Relaxed structures from a DFT study of CH3C(CH3)NC(CH3)N adsorbed on Al/Ni-terminated NiAl(110) precovered with 12.8 Al per nm²

They can include metastable forms and reference structures, such as a clean host or a free molecule. Learned potentials proposed many of the starting structures, and made any amorphous part.

A slab (Al44C5H9N2Ni32), relaxed in rev-vdW-DF2 with the first 32 atoms held:
92
Lattice="9.9787 0 0 -3.3262 9.408 0 0 0 27.5" pbc="T T F"
Ni 0 0 6
Al 2.495 0 6
Ni 4.989 0 6
Al 7.484 0 6
Al -0.832 2.352 6
Ni 1.663 2.352 6
Al 4.158 2.352 6
Ni 6.652 2.352 6
Ni -1.663 4.704 6
Al 0.832 4.704 6
Ni 3.326 4.704 6
Al 5.821 4.704 6
Al -2.495 7.056 6
Ni 0 7.056 6
Al 2.495 7.056 6
Ni 4.989 7.056 6
Al 0.832 1.176 8.037
Ni 3.326 1.176 8.037
Al 5.821 1.176 8.037
Ni 8.316 1.176 8.037
Ni 0 3.528 8.037
Al 2.495 3.528 8.037
Ni 4.989 3.528 8.037
Al 7.484 3.528 8.037
Al -0.832 5.88 8.037
Ni 1.663 5.88 8.037
Al 4.158 5.88 8.037
Ni 6.653 5.88 8.037
Ni -1.663 8.232 8.037
Al 0.832 8.232 8.037
Ni 3.326 8.232 8.037
Al 5.821 8.232 8.037
Ni 9.963 0 10.035
Al 4.147 2.349 10.012
Al 9.136 2.349 10.026
Al 5.832 4.7 10.018
Ni 0.002 7.066 10.037
Ni 6.636 2.318 10.076
Ni 1.64 2.356 10.074
Ni -1.638 4.728 10.061
Al 0.855 4.743 10.108
Ni 3.34 4.718 10.05
Al 2.491 7.044 10.126
Ni 4.994 7.046 10.079
Al -2.47 7.082 10.095
Al -0.86 9.396 10.092
Ni 1.659 9.407 10.073
Al 4.141 9.385 10.059
Ni 4.981 3.51 11.942
Ni 8.286 1.189 11.993
Ni 3.331 1.265 12.016
Ni -0.053 3.472 12.041
Ni 6.644 5.816 12.024
Al 0.811 8.248 12.037
Al 0.843 1.162 12.118
Al 7.465 3.515 12.093
Al 2.455 3.586 12.081
Al -0.821 5.864 12.097
Al 4.176 5.903 12.14
Al 5.881 8.211 12.073
Al 5.802 1.181 12.237
Ni 3.349 8.286 12.186
Ni 1.748 5.965 12.446
Ni -1.621 8.235 12.387
Al 9.126 2.347 14.114
Al 4.065 2.553 14.089
Al 5.805 4.614 14.095
Al 4.528 9.328 14.086
Al 3.009 0.196 14.194
Al 0.653 4.477 14.169
Al 7.106 6.851 14.19
Al 2.203 7.954 14.322
Al -0.262 6.973 14.533
Al 3.165 5.113 14.582
Al -2.841 9.403 14.646
Al 6.589 2.267 15.036
N 3.089 6.732 15.535
N 3.46 8.951 15.73
C 3.656 7.647 16.263
C 6.612 0.803 16.54
H 4.441 0.546 16.711
H 8.76 1.049 16.962
C 5.321 0.724 17.349
H 5.447 7.88 17.429
C 7.787 1.127 17.471
H 4.648 6.275 17.546
C 4.48 7.357 17.477
H 7.694 2.163 17.836
H 5.151 1.664 17.898
H 2.039 9.317 18.098
H 7.811 0.479 18.364
H 3.961 7.692 18.389

A slab (Al44C5H9N2Ni32), relaxed in rev-vdW-DF2 with the first 32 atoms held:
92
Lattice="9.9787 0 0 -3.3262 9.408 0 0 0 27.5" pbc="T T F"
Ni 0 0 6
Al 2.495 0 6
Ni 4.989 0 6
Al 7.484 0 6
Al -0.832 2.352 6
Ni 1.663 2.352 6
Al 4.158 2.352 6
Ni 6.652 2.352 6
Ni -1.663 4.704 6
Al 0.832 4.704 6
Ni 3.326 4.704 6
Al 5.821 4.704 6
Al -2.495 7.056 6
Ni 0 7.056 6
Al 2.495 7.056 6
Ni 4.989 7.056 6
Al 0.832 1.176 8.037
Ni 3.326 1.176 8.037
Al 5.821 1.176 8.037
Ni 8.316 1.176 8.037
Ni 0 3.528 8.037
Al 2.495 3.528 8.037
Ni 4.989 3.528 8.037
Al 7.484 3.528 8.037
Al -0.832 5.88 8.037
Ni 1.663 5.88 8.037
Al 4.158 5.88 8.037
Ni 6.653 5.88 8.037
Ni -1.663 8.232 8.037
Al 0.832 8.232 8.037
Ni 3.326 8.232 8.037
Al 5.821 8.232 8.037
Ni 5.007 0.019 10.037
Ni 6.676 2.349 9.979
Al 0.812 4.677 10.047
Ni 8.299 4.686 10.042
Al 2.488 7.054 10.028
Ni -3.297 9.39 10.034
Al -0.824 9.395 10.029
Al 7.524 0.028 10.09
Ni 1.685 2.347 10.082
Al 9.151 2.32 10.123
Al 4.184 2.396 10.085
Ni 3.307 4.722 10.05
Al 5.789 4.687 10.136
Ni -0.004 7.034 10.061
Ni 4.985 7.049 10.115
Al 7.474 7.037 10.056
Ni 3.302 1.142 12.005
Al 5.801 1.183 12.001
Al 7.472 3.529 12.004
Ni 1.623 5.867 11.971
Ni -1.635 8.209 12.002
Ni 3.295 8.193 12.002
Al 0.82 1.192 12.112
Al 2.58 3.524 12.119
Ni 0.023 3.563 12.135
Ni 6.679 5.948 12.14
Al 0.836 8.232 12.125
Al 5.791 8.326 12.115
Al -0.837 5.867 12.159
Al 4.168 5.866 12.183
Ni 8.34 1.322 12.563
Ni 5.098 3.676 12.813
Al 2.439 0.033 14.098
Al 1.048 4.681 14.135
Al 2.497 6.994 14.067
Al -2.587 7.327 14.119
Al 3.952 2.062 14.196
Al 3.973 9.081 14.191
Al 6.575 2.14 14.291
Al 6.549 4.907 14.312
Al -0.725 2.847 14.428
Al 9.788 0.324 14.672
Al -0.042 7.03 14.727
Al 3.624 4.643 14.808
N 7.626 3.475 15.242
N 5.945 4.631 16.148
C 6.876 3.727 16.397
H 4.904 7.042 16.458
C 4.608 4.883 16.676
C 4.509 6.317 17.186
H 4.254 2.847 17.406
H 3.461 6.585 17.391
H 7.018 1.903 17.515
C 7.167 2.987 17.661
C 4.096 3.893 17.714
H 3.012 4.037 17.842
H 8.234 3.131 17.899
H 5.084 6.431 18.125
H 6.559 3.332 18.501
H 4.557 4.044 18.709

A slab (Al44C5H9N2Ni32), relaxed in rev-vdW-DF2 with the first 32 atoms held:
92
Lattice="9.9787 0 0 -3.3262 9.408 0 0 0 27.5" pbc="T T F"
Ni 0 0 6
Al 2.495 0 6
Ni 4.989 0 6
Al 7.484 0 6
Al -0.832 2.352 6
Ni 1.663 2.352 6
Al 4.158 2.352 6
Ni 6.652 2.352 6
Ni -1.663 4.704 6
Al 0.832 4.704 6
Ni 3.326 4.704 6
Al 5.821 4.704 6
Al -2.495 7.056 6
Ni 0 7.056 6
Al 2.495 7.056 6
Ni 4.989 7.056 6
Al 0.832 1.176 8.037
Ni 3.326 1.176 8.037
Al 5.821 1.176 8.037
Ni 8.316 1.176 8.037
Ni 0 3.528 8.037
Al 2.495 3.528 8.037
Ni 4.989 3.528 8.037
Al 7.484 3.528 8.037
Al -0.832 5.88 8.037
Ni 1.663 5.88 8.037
Al 4.158 5.88 8.037
Ni 6.653 5.88 8.037
Ni -1.663 8.232 8.037
Al 0.832 8.232 8.037
Ni 3.326 8.232 8.037
Al 5.821 8.232 8.037
Ni 0.008 0.029 10.034
Ni 4.973 7.046 10.033
Al -2.483 7.066 10.035
Al -0.84 9.386 10.047
Al 7.47 0.004 10.072
Ni 1.661 2.33 10.079
Ni 6.662 2.344 10.085
Al 9.14 2.345 10.061
Al 4.174 2.363 10.072
Ni -1.655 4.705 10.084
Al 0.843 4.706 10.053
Ni 3.335 4.71 10.071
Al 5.819 4.696 10.072
Ni 0.008 7.053 10.063
Al 2.502 7.064 10.08
Ni 1.665 9.407 10.102
Ni 3.31 1.118 12.013
Ni 0.003 3.519 12.049
Ni 6.657 5.957 12.044
Al 5.81 8.262 11.957
Al 5.792 1.169 12.139
Ni 8.283 1.206 12.126
Al 2.494 3.478 12.095
Al 7.465 3.568 12.107
Ni 1.723 5.832 12.069
Al -0.82 5.863 12.107
Al 4.191 5.929 12.139
Ni -1.671 8.204 12.117
Al 0.847 8.186 12.11
Al 0.815 1.146 12.183
Ni 4.975 3.568 12.154
Ni 3.335 8.242 12.236
Al 4.05 2.188 14.104
Al -0.825 2.556 14.136
Al 0.816 4.612 14.115
Al 6.001 4.878 14.139
Al 7.186 7.24 14.115
Al -0.572 9.352 14.092
Al 2.308 7.157 14.233
Al 4.441 9.264 14.151
Al 3.416 4.646 14.496
Al 6.596 2.368 14.594
Al -0.342 6.842 14.711
Al 0.562 0.66 15.142
N 6.11 8.508 15.146
N 4.004 8.341 15.852
H 5.019 0.252 16.096
C 5.249 8.027 16.128
C 2.743 7.737 16.25
C 1.815 8.816 16.792
H 3.555 5.827 16.988
H 6.081 6.254 17.017
H 0.816 8.405 17.001
H 1.819 6.077 17.245
C 2.797 6.583 17.242
C 5.804 7.283 17.303
H 6.735 7.784 17.614
H 2.226 9.219 17.739
H 5.111 7.249 18.148
H 2.983 6.933 18.275

A slab (Al44C5H9N2Ni32), relaxed in rev-vdW-DF2 with the first 32 atoms held:
92
Lattice="9.9787 0 0 -3.3262 9.408 0 0 0 27.5" pbc="T T F"
Ni 0 0 6
Al 2.495 0 6
Ni 4.989 0 6
Al 7.484 0 6
Al -0.832 2.352 6
Ni 1.663 2.352 6
Al 4.158 2.352 6
Ni 6.652 2.352 6
Ni -1.663 4.704 6
Al 0.832 4.704 6
Ni 3.326 4.704 6
Al 5.821 4.704 6
Al -2.495 7.056 6
Ni 0 7.056 6
Al 2.495 7.056 6
Ni 4.989 7.056 6
Al 0.832 1.176 8.037
Ni 3.326 1.176 8.037
Al 5.821 1.176 8.037
Ni 8.316 1.176 8.037
Ni 0 3.528 8.037
Al 2.495 3.528 8.037
Ni 4.989 3.528 8.037
Al 7.484 3.528 8.037
Al -0.832 5.88 8.037
Ni 1.663 5.88 8.037
Al 4.158 5.88 8.037
Ni 6.653 5.88 8.037
Ni -1.663 8.232 8.037
Al 0.832 8.232 8.037
Ni 3.326 8.232 8.037
Al 5.821 8.232 8.037
Ni 9.955 0.009 10.021
Ni 1.691 2.334 10.047
Al 4.177 2.367 10.039
Ni 6.658 2.358 10.031
Ni 0.03 7.03 10.021
Al 7.485 0.004 10.077
Al 9.141 2.341 10.057
Ni -1.666 4.721 10.067
Al 0.84 4.686 10.053
Ni 3.352 4.697 10.09
Al 5.824 4.713 10.068
Al 2.506 7.049 10.078
Al -2.47 7.086 10.125
Ni 4.998 7.053 10.066
Al -0.844 9.361 10.092
Ni 1.652 9.392 10.086
Al 0.907 1.172 12.021
Ni 3.382 1.213 12.017
Al 5.85 1.209 12.042
Ni 1.621 5.854 12.043
Ni -0.034 3.513 12.059
Al 2.475 3.513 12.142
Al 7.473 3.502 12.057
Ni 4.959 3.567 12.107
Al -0.853 5.881 12.098
Ni 6.631 5.865 12.132
Al 0.772 8.236 12.114
Ni 3.311 8.245 12.149
Al 5.82 8.201 12.066
Ni 8.431 1.118 12.193
Al 4.149 5.899 12.164
Ni -1.755 8.16 12.642
Al 7.227 0.092 14.09
Al 4.443 2.193 14.132
Al 0.754 4.609 14.128
Al 2.44 7.07 14.087
Al 2.708 0.301 14.212
Al 8.995 2.604 14.173
Al 5.989 4.516 14.166
Al 0.101 0.222 14.351
Al 7.117 6.822 14.401
Al 3.33 4.635 14.629
Al -0.176 7.1 14.583
N 6.097 8.137 15.297
Al 6.709 2.355 15.548
N 4.241 9.286 15.988
C 5.192 8.369 16.256
H 4.924 0.019 16.661
C 6.936 0.825 16.955
H 5.428 6.537 17.283
C 5.598 0.313 17.481
C 5.26 7.596 17.54
H 8.869 1.53 17.695
H 5.089 1.092 18.07
C 7.881 1.235 18.085
H 4.345 7.682 18.134
H 6.123 7.924 18.142
H 2.403 8.839 18.137
H 7.462 2.099 18.623
H 8.032 0.439 18.836

A slab (Al44C5H9N2Ni32), relaxed in rev-vdW-DF2 with the first 32 atoms held:
92
Lattice="9.9787 0 0 -3.3262 9.408 0 0 0 27.5" pbc="T T F"
Ni 0 0 6
Al 2.495 0 6
Ni 4.989 0 6
Al 7.484 0 6
Al -0.832 2.352 6
Ni 1.663 2.352 6
Al 4.158 2.352 6
Ni 6.652 2.352 6
Ni -1.663 4.704 6
Al 0.832 4.704 6
Ni 3.326 4.704 6
Al 5.821 4.704 6
Al -2.495 7.056 6
Ni 0 7.056 6
Al 2.495 7.056 6
Ni 4.989 7.056 6
Al 0.832 1.176 8.037
Ni 3.326 1.176 8.037
Al 5.821 1.176 8.037
Ni 8.316 1.176 8.037
Ni 0 3.528 8.037
Al 2.495 3.528 8.037
Ni 4.989 3.528 8.037
Al 7.484 3.528 8.037
Al -0.832 5.88 8.037
Ni 1.663 5.88 8.037
Al 4.158 5.88 8.037
Ni 6.653 5.88 8.037
Ni -1.663 8.232 8.037
Al 0.832 8.232 8.037
Ni 3.326 8.232 8.037
Al 5.821 8.232 8.037
Ni 1.661 2.349 10.028
Ni 3.336 4.718 10.038
Ni 0.009 0.014 10.067
Al 2.504 0.009 10.071
Al 7.498 0.008 10.052
Al 4.172 2.349 10.06
Al -0.826 2.364 10.071
Ni 6.658 2.353 10.066
Al 0.824 4.717 10.06
Al 5.804 4.677 10.065
Ni 8.301 4.709 10.079
Al 2.475 7.031 10.064
Ni 4.975 7.036 10.071
Al -2.492 7.072 10.052
Ni -0.001 7.062 10.067
Ni 1.673 9.396 10.079
Al 2.506 3.544 11.979
Ni 6.638 5.872 12.01
Ni 3.324 8.215 12.01
Al 5.839 1.149 12.111
Al 0.864 1.222 12.139
Ni 3.339 1.218 12.121
Ni 8.378 1.167 12.058
Al 7.481 3.518 12.122
Ni 0.035 3.554 12.121
Al -0.863 5.889 12.111
Al 0.824 8.226 12.123
Al 5.804 8.208 12.109
Ni -1.692 8.288 12.059
Ni 4.981 3.457 12.163
Ni 1.599 5.849 12.162
Al 4.13 5.841 12.167
Al 2.688 0.007 14.147
Al -0.89 2.535 14.146
Al 5.927 4.822 14.077
Al 7.457 6.966 14.1
Al 2.571 7.195 14.077
Al 4.082 9.353 14.099
Al 3.761 2.539 14.239
Al 1.139 4.393 14.239
Al 0.023 0.031 14.547
Al 6.43 2.323 14.655
Al 0.046 6.837 14.655
N 2.65 3.749 15.343
Al 3.792 5.363 15.472
H 2.017 1.33 16.687
H 0.576 2.352 16.686
C 2.43 3.439 16.758
C 1.589 2.253 17.111
C 3.755 5.309 17.485
N 2.923 4.136 17.712
H 5.632 4.191 17.688
H 2.079 6.71 17.689
H 5.781 5.944 17.965
H 3.684 7.43 17.966
C 5.128 5.071 18.118
C 3.076 6.526 18.119
H 1.524 2.163 18.201
H 5.02 4.9 19.205
H 2.951 6.367 19.206
